Calculated properties

| compound | space group | system | theory | remark | result |
|---|---|---|---|---|---|
| clean GaAs(111)A-2×2 | - | neutral Te atom on As's site, 1.66 nm² cell | r²SCAN+rVV10 | - | mean length of the Te atom's bonds to the host (in the second atomic layer (a fourfold site)) 2.75 Å; mean length of the Te atom's bonds to the host (in the second atomic layer (a threefold site)) 2.65 Å; d̄_Te-host, fourth atomic layer 2.70 angstrom; average Te–host bond length for Te in the sixth atomic layer 2.68 angstrom |
| otherwise clean GaN(112̄0) surface | - | reaction N2H4(g) + C2H5* → N2H3* + C2H6(g) (exchange with a surface group; the molecule's H atom bonds to the surface group's C atom, and the rest of the molecule stays on the surface) at a surface Ga atom, neighbouring N site occupied by H, cell area 1.14 nm² | r²SCAN+rVV10 | not checked against measurements | energy barrier measured from the adsorbed state 1.67 eV; transition-state energy relative to the separated reactants -0.46 eV; barrier for the back reaction of the adsorbed products 0.55 eV |
| bixbyite indium sesquioxide | #206 | (N(O) + V(O)) complex, total spin moment of 1 μB in the +2 charge state and 0 μB in the +1 charge state, with a metastable structure in the +2 charge state | r2SCAN meta-GGA | one charge is never the lowest (negative U); this method missed its lab check | (+2/+1) defect level above the top of the valence band 0.23 eV; (+2/+1) defect level below the bottom of the conduction band 1.44 eV |
| hydrolytic cleavage of the silicon–oxygen bond of the SiO₂ model compound Si(OSiH₃)(OH)₂-OH facilitated by aqueous H₃PO₄ | - | 3 additional explicit water molecules, 1 M etchant, associative mechanism | r²SCAN-D4/SMD//B3LYP-D4 | this method missed its lab check; the change with temperature is unreliable | log10 k (Eyring, per bond, k in s⁻¹, 80 °C, 1 M etchant) 0.5; log10 k (Eyring, per bond, k in s⁻¹, 160 °C, 1 M etchant) 0.7 |
| single interstitial Al atom in a-HfAl₂O₅ | - | q = +3, midgap Fermi level, mean over the most stable site in each supercell | DD-PBE0 on r²SCAN geometries | not checked against measurements; a learned potential made the glass; the glass settled further in some cells | solution energy relative to a free aluminum atom -7.59 eV |
| Si(111), with one Cl on each top Si atom | - | O atom (in H2O, which has no bond to the surface; bonded to 2 H) of reacted H2O2 (split into H2O (with no bond to the surface) and O (on Si)), coverage 0.87 per nm² | PBEsol ΔSCF on r²SCAN+rVV10 geometries | other products may be lower | O 1s BE (vs. E_vac of the adsorbate-free surface, one-point calibration to experiment) 537.89 eV |
| β-Si₃N₄(101̄0) (bare, then 2 N exchanged for 3 O, 3.0/nm²) | - | recoil ejection of Si from the surface, outward kick perpendicular to the surface on the Si atom (2 Si-N plus 2 Si-O surface bonds, 0.88 Å below the top atom), 1.32 nm² supercell at 0 K, one trajectory after 21.42 eV recoil | r²SCAN molecular dynamics | - | magnetic moment from the spin density inside the Si's atomic spheres at a simulation time of 41.48 fs 0.26 Bohr magnetons; magnetic moment from the spin density inside the Si's atomic spheres at a simulation time of 52.23 fs 0.35 Bohr magnetons; magnetic moment from the spin density inside the Si's atomic spheres at a simulation time of 64.78 fs 0.41 Bohr magnetons; magnetic moment from the spin density inside the Si's atomic spheres at a simulation time of 81.27 fs 0.47 Bohr magnetons; magnetic moment from the spin density inside the Si's atomic spheres at a simulation time of 99.15 fs 0.52 Bohr magnetons |
| polar orthorhombic (Pca21) ZrO₂ with Nd on 6.25% of the cation sites and compensating vacancies on 1.56% of the O sites | - | ε = -2% (biaxial), (111) film, Zr₃₀Nd₂O₆₃ SQS supercell, uniform P reversal, oxygen moving across the cation planes via a Pbcm structure | r2SCAN meta-GGA | the same calculation in r2SCAN+rVV10 missed its lab check; real films switch at far lower fields | forward intrinsic coercive field (maximum-slope estimate from the switching path) 13.4 MV/cm; backward intrinsic coercive field (maximum-slope estimate from the switching path) 13.5 MV/cm |
| gas-phase dissociative electron attachment e⁻ + TeH(OtBu) → Te(OtBu)⁻ + H | - | - | CCSD(T)//ωB97X-D3(BJ) | not checked against measurements | minimum energy thermochemically required for the reaction at 0 K 0.74 eV |
| SiCl₂SiCl₃–Cl bond-breaking step Si₂Cl₆* → SiCl₂SiCl₃* + Cl* on Si-terminated t-MoSi₂(112) with 2.4 (CH₃)₃CN nm⁻² preadsorbed | - | lateral cell area: 1.65 nm² | RPBE//rev-vdW-DF2 | the barrier may be too low, as DFT didn't follow the whole path; the reactant is unbound in this method, so this means little | forward activation barrier from the adsorbed reactant 0.83 eV |
| Sb_Mg-doped MgZnO₂ (Pmc2_1, 3.12% of Mg sites, 6.6×10^20 cm^-3) | - | atomically ordered alloy, neutral dopants on a regular lattice, r2SCAN cell of the dopant-free crystal, SOC off | LAK on r²SCAN geometries | not checked against measurements | doping-induced shift of the lowest VBM-derived level -0.266 eV; spectral weight carried by the lowest component of the split valence band maximum 12 %; doping-induced shift of the second-lowest VBM-derived level 0.018 eV; spectral weight in the next-to-lowest level arising from valence band edge splitting 52 %; shift upon doping of the third-lowest split VB-edge level 0.065 eV; spectral weight of the third-lowest level into which the valence band edge splits 27 % |
| bimolecular gas-phase exchange Hf(CH₃O)₂(CH₃)₂ + Al(CH₃)₃ → Hf(CH₃O)(CH₃)₃ + Al(CH₃O)(CH₃)₂ | - | - | collision-limit rate theory on ωB97M-V//ωB97X-D3(BJ) | not checked against measurements; no saddle was found, and the real rate may be far lower; the pair may be trapped as a complex | log10 per-collision reaction probability (upper bound, 100 °C, high-pressure limit) -6.4; log10 per-collision reaction probability (upper bound, 200 °C, high-pressure limit) -4.9; log10 per-collision reaction probability (upper bound, 300 °C, high-pressure limit) -4.0; log10 per-collision reaction probability (upper bound, 400 °C, high-pressure limit) -3.3 |
| interstitial-type F defect near the boundary of non-crystalline HfO₂ on non-crystalline InGa₃Zn₂O₈ | - | z = 5.4 Å into a-InGa₃Zn₂O₈ (z = 0 at interface 1), nearest bonded atoms 1 Ga at q = +1 and 2 Zn at q = -1 | TASK | one site in one model; one charge is only metastable; the glass itself may hold the carrier; the same calculation in HSE06 missed its lab check | 0/-1 trap level above the valence band edge of amorphous InGa₃Zn₂O₈ -0.34 eV |
| monoclinic hafnium dioxide | - | (S(O) + Sr(Hf)) complex, q = +1, S = 1/2, 3-fold coordinated O site with a mean Hf–O distance of 2.08 Å, approximate C1 symmetry | PBEsol on HSE06 geometries | this charge is never the stable one | summed spin population Σρ(Hf) 0.03 electrons; summed spin population Σρ(O) 0.51 electrons; summed spin population Σρ(S) 0.44 electrons; summed spin population Σρ(Sr) 0.02 electrons |
| amorphous mixed oxide of indium, gallium and zinc in the atomic proportions 4:1:1 | - | O atom (neighbours In at 2.07 Å (which has 6 O), In at 2.16 Å (6 O), In at 2.23 Å (6 O), In at 2.41 Å (6 O)), defect-free, melt-quenched sample 7, broadened by 1 eV, energy scale aligned to the experimental peak of ZnO | r²SCAN with a full core hole | not checked against measurements; a learned potential made the glass | O K-edge σ_abs at peak 1 of 4 0.92 Mb; σ_peak (O K-edge, 2nd of 4 peaks) 0.52 Mb; oxygen K-edge X-ray absorption cross section at peak 3 of 4 0.84 Mb; peak absorption cross section σ_peak at the oxygen K edge (4th peak out of 4) 0.86 Mb |
| nickel monosilicide (NiSi) | #62 | La impurity, element-rich limits at μ_i = μ_i(pure element) or where a vacancy formation energy reaches zero, other compounds neglected | optB86b-vdW on r²SCAN geometries | the same calculation in r2SCAN missed its lab check; may not be converged with the cell's size; this route is in doubt | equilibrium activation energy for diffusion by the Si vacancy mechanism, relative to its most stable site (Ni-rich limit) 0.45 eV; equilibrium activation energy for diffusion by the Si vacancy mechanism, relative to its most stable site (Si-rich limit) 1.43 eV |